β-Si3N4(0001) with 6.0 NH2 and 6.0 NH per nm², reaction N-H* + Y(MeCp)3 → N-Y(MeCp)2* + MeCpH (first ligand exchange), 1.50 nm² cell by r2SCAN+rVV10 -> Hirshfeld charge on the reacting H atom in the transition state 0.04 e, Hirshfeld charge on the reacting Y atom in the transition state 0.72 e, highest occupied level of the slab relative to the vacuum level after the reaction and removal of any gaseous product -4.27 eV, slab ε_LUMO referenced to the vacuum level (after the step, any evolved gas removed) -1.73 eV, net change over the step in the simulation cell's out-of-plane dipole (positive outwards, initial surface to final surface, any gas-phase product removed) -0.02 e Å